Simulation summary

| Compound | Space group | Case | Theory | DOS within ~0.4 eV of EF [states/eV per atom] |
|---|---|---|---|---|
| β-Ti3Au | Pm-3n | W substituting for Au, 1 in 8 | DFT (PBEsol) | 1.192 |